Simulation summary

We ran revPBE0 on InAl2N3 (space group Imm2) and found that its computed band gap is 3.64 eV.